Calculated properties

## gas-phase dissociative ionization e⁻ + GaMe3(OH2) → GaMe2(OH2)⁺ + CH3 + 2 e⁻
PBE0-D3(BJ)//ωB97X-D3(BJ) results
remark: not checked against measurements
thermochemical onset at 0 K: 8.27 eV

## the gas-phase dissociative ionization e⁻ + Ge(OH)(acac) → Ge(acac)⁺ + OH + 2 e⁻, acac: acetylacetonato
r²SCAN-D4//ωB97X-D3(BJ) results
remark: not checked against measurements
thermochemical onset at 0 K: 9.86 eV

## gaseous WH2Cl⁻, quintet, anion of: chlorodihydridotungsten
B2GP-PLYP-D3(BJ)//ωB97X-D3(BJ) results
triplet energy relative to the quintet (without ZPE): 0.51 eV

## polar orthorhombic (Pca21) Hf0.5Zr0.5O2 with Gd on 12.5% of the cation sites, Ge on 6.25% of the cation sites and compensating vacancies on 3.12% of the O sites, stress-free, one quasi-random Hf13Zr13Gd4Ge2O62 cell
HSE06 results
average low-frequency dielectric constant at constant strain: 23.3
clamped static relative permittivity along a (long axis): 20.6
strain-clamped static dielectric constant εbb: 24.5
static relative permittivity εr along the polar c-axis at constant strain: 25.0

## free pair of neutral cobalt and palladium atoms, lowest-lying state found, measured from the free-atom dissociation limit
scalar-relativistic Hartree-Fock results
remark: not checked against measurements
energy relative to the separated atoms at R = 0.3 Å: 7948.3 eV
energy relative to the separated atoms at R = 0.35 Å: 5340.3 eV
energy relative to the separated atoms at R = 0.4 Å: 3705.6 eV
energy relative to the separated atoms at R = 0.45 Å: 2655.2 eV
energy relative to the separated atoms at R = 0.5 Å: 1954.2 eV
energy relative to the separated atoms at R = 0.6 Å: 1031.0 eV

## hexagonal tantalum disilicide
r²SCAN+rVV10//rev-vdW-DF2 results
formation enthalpy: -0.48 eV/atom
lab value: formation enthalpy -28.5 kcal/mol (hexagonal, 298 K)

## the gas-phase dissociative ionization e⁻ + Htfac → tfac⁺ (rearranged) + H + 2 e⁻, parent molecule: trifluoroacetylacetone (enol), tfac: the neutral radical of the trifluoroacetylacetonato ligand
ωB97M-V//ωB97X-D3(BJ) results
thermochemical onset at 0 K: 12.89 eV

## CuInP2S6-type monolayer of CuInP2Se6 in its polar form, the polar form is taken with its dipole pointing up, doped by two symmetric gates, carriers at 300 K, atoms held fixed, steps are vacuum above minus below, each extrapolated to the plane midway between the outermost atoms
r²SCAN+rVV10 results
remark: not checked against measurements
potential step at a hole density of 10×10¹³ cm⁻²: 412.6 mV
potential step at a hole density of 3×10¹³ cm⁻²: 407.3 mV
potential step at a hole density of 1×10¹³ cm⁻²: 390.0 mV
step in electrostatic potential with no mobile charge carriers: 374.1 mV
potential step ΔV at 1×10¹³ cm⁻² electron doping: 364.9 mV
potential step ΔV at 3×10¹³ cm⁻² electron doping: 348.7 mV

## splitting of WO2(OH)-OWO2OH (WO3 model cluster) at the W–O bond by H2O2 (its O–O bond remaining unbroken) under aqueous conditions, with 3 extra explicit water molecules and 1 M etchant, route where the new group first attaches to the metal
r²SCAN-D4/SMD//B3LYP-D4 results
remark: this method missed its lab check; a lower path may exist; the metal has fewer neighbors than in many solids, so may react far more easily than its film; the metal may hold too few waters; ωB97M-V's barriers on metals are below measured ones; forms with a further bridge, which can be much lower, were left out
effective activation Gibbs energy at 25 °C (maximum rise above the lowest preceding minimum, reactants included): 49.9 kJ/mol
log10 k (Eyring, per bond, k in s⁻¹, 25 °C, 1 M etchant): 4.0

## otherwise H-covered Si(001)-2×1, reaction SiH3Cl(g) → SiH2Cl* + H* (dissociative adsorption; SiH2Cl goes to the Ge atom and H to the Si atom) at the two atoms of one dimer (bare Si and bare Ge), 2.36 nm² cell
r²SCAN+rVV10 results
remark: this method missed its lab check on barriers
activation barrier from the adsorbed state: 0.14 eV
apparent activation energy (TS relative to the separated reactants): -0.31 eV
Ea,rev: 1.87 eV

## diamond (carbon), diffusion of interstitial chlorine, path: the lowest for long-range travel, charge +1
r²SCAN results
diffusion barrier: 0.68 eV

## hydroxylated monoclinic HfO2(-111) surface (2.3 terminal OH/nm², 2.3 bridging OH/nm²), surface O atom (bonded to Hf, and to Ta of the adsorbate; 0.1 Å above the adsorbate-free surface's top heavy atom) beside reacted Ta(NMe2)5 (turned into C10H31N5Ta (with H from the slab, on Hf and O)), areal coverage of 0.76 per square nanometer
PBEsol ΔSCF on r²SCAN+rVV10 geometries results
remark: its lab check passed, but had no case like this; other products may be lower
O 1s binding energy (referenced to the vacuum level of the adsorbate-free surface, calibrated to one measured line): 534.54 eV
ΔEB(O 1s) relative to the substrate line: -0.81 eV

## a (101) superlattice of rutile TiO2 and ZrO2, 1 and 1 cation planes in turn, stress-free, space group Pc
DD-PBE0 on r²SCAN+rVV10 geometries results
remark: not checked against measurements
calculated Eg: 4.00 eV

## free pair of neutral phosphorus and copper atoms, head-on approach along the lowest potential curve found, at the stated c.m. energy
scalar-relativistic CCSD(T) results
remark: not checked against measurements
distance of closest approach r0 at E = 1 eV: 1.622 Å
distance of closest approach r0 at E = 3 eV: 1.531 Å
distance of closest approach r0 at E = 10 eV: 1.354 Å
distance of closest approach r0 at E = 30 eV: 1.134 Å
distance of closest approach r0 at E = 100 eV: 0.884 Å
distance of closest approach r0 at E = 300 eV: 0.685 Å

## Ce-doped monoclinic ZrO2 (P21/c) with 12.5% of cation sites substituted, polar-phase (001) in-plane lattice, ε∥ = -2%, this phase in its lowest-energy epitaxial orientation, single quasirandom Zr28Ce4O64 supercell
PBEsol results
remark: not checked against measurements; the monoclinic phase is strongly distorted
average low-frequency dielectric constant at constant strain: 22.3
static relative permittivity perpendicular to the film plane, strain held fixed, long axis along the normal and twofold axis lying in the plane: 20.5
⟨ε∞⟩: 5.59
smallest principal component of the clamped static dielectric tensor: 20.3
second-largest principal static permittivity at constant strain: 21.0
largest principal low-frequency dielectric constant, clamped (fixed strain): 25.7

## an isolated pair of neutral Mn and Cd atoms, lowest electronic state found, the interaction energy over the bare nuclei's repulsion
scalar-relativistic r²SCAN results
remark: not checked against measurements
screening function of the repulsive pair potential at 2.2 Å: 0.000158
screening function of the repulsive pair potential at 2.4 Å: 7.71e-05
screening function of the repulsive pair potential at 2.6 Å: 2.31e-05
screening function of the repulsive pair potential at 2.8 Å: -6.34e-06
screening function of the repulsive pair potential at 3 Å: -2.1e-05

## non-crystalline InGaZnO4, Zn atom (neighbours O at 1.92, 1.93 and 2.01 Å; H at 1.66 Å; nearest metal Zn at 2.93 Å; 1.66 Å from the defect) at interstitial H (charge -1; as H on metal; nearest metals Zn at 1.7 Å, Zn at 1.7 Å, Ga at 2.8 Å, Zn at 3.4 Å and Ga at 3.5 Å)
r²SCAN results
remark: such values missed their lab check; a learned potential made the glass; usually not the lowest form at this charge; includes a lasting rearrangement of the glass
zinc-67 quadrupolar coupling C_Q: 10.3 MHz
asymmetry parameter η of the electric field gradient tensor: 0.69

## gas-phase dissociative ionization e⁻ + In(EtCp)Me → InMe + EtCp⁺ + 2 e⁻
ωB97M-V//ωB97X-D3(BJ) results
remark: not checked against measurements; a ground state's spin is unsure
thermochemical onset at 0 K: 9.01 eV

## the gas-phase reaction ReCl3 → ReCl2 + Cl
a collision-limit estimate on ωB97M(2)//PBE0-D3(BJ) results
remark: not checked against measurements; a ground state's spin is unsure
log10 of an upper bound on the high-pressure rate constant in s⁻¹ at 200 °C: -19.4
log10 of an upper bound on the high-pressure rate constant in s⁻¹ at 300 °C: -13.3
log10 of an upper bound on the high-pressure rate constant in s⁻¹ at 400 °C: -9.1

## methylated amorphous SiO2 (a model of SiOCH), with 2.8 Si-CH3 and 1.4 OH per nm², reaction O-H* + SiHCl3 → O-SiCl3* + H2, 1.45 nm² cell
optB88-vdW//r²SCAN+rVV10 results
remark: not checked against measurements; one patch of a glass that a learned potential made; the slab may have a lower form
ΔE, separated reactants → adsorbed products: -1.49 eV
ΔE, separated reactants → separated products: -1.36 eV
reaction energy for desorption of the gaseous product: 0.13 eV

## A-type lanthanum oxide, Sb_{La}, lowest formation energy configuration for each q
r²SCAN results
remark: not checked against measurements
min eig(Pij), elastic dipole tensor, q = +2, EF − E_VBM = 0 (positive for expansion): -6.8 eV
middle eigenvalue of the elastic dipole tensor, charge state +2, EF at the valence band maximum (positive for lattice expansion): -6.3 eV
largest principal value of the elastic dipole tensor in charge state +2 with the Fermi level at the VBM (positive for lattice expansion): 5.3 eV

## interstitially incorporated O2 molecule in amorphous indium-zinc oxide (In:Zn molar ratio of 1:2), charge -2, as a peroxide ion, with O bonded to Zn at 2.01 Å, Zn at 2.03 Å, Zn at 2.14 Å, and O bonded to Zn at 1.99 Å, Zn at 2.21 Å, In at 2.21 Å
r²SCAN results
remark: a learned potential made the glass
O–O bond length: 1.459 Å
harmonic frequency of the defect's highest localized mode with the host clamped: 917 1/cm
mean q_Bader of that O: -0.70 e

## elementary step Ta(CH3O)3(NH3)(ad) → Ta(CH3O)3(ad) + NH3(ad) on ε-TaN(10-11) terminated by N atoms
harmonic transition-state theory on rev-vdW-DF2 results
remark: this method missed its lab check on barriers
lg(k_fwd/s⁻¹) at 200 °C: 4.0
lg(k_fwd/s⁻¹) at 300 °C: 5.7
lg(k_fwd/s⁻¹) at 400 °C: 6.9
log₁₀(k_−1/s⁻¹), reverse step, per site with θ = 1 for each reacting adsorbate, T = 300 °C: -2.9

## the gas-phase ion-pair formation e⁻ + Zr(OMe)3(SMe) → Zr(OMe)3⁺ + SMe⁻ + e⁻
r²SCAN-D4//ωB97X-D3(BJ) results
remark: not checked against measurements
thermochemical onset at 0 K: 7.71 eV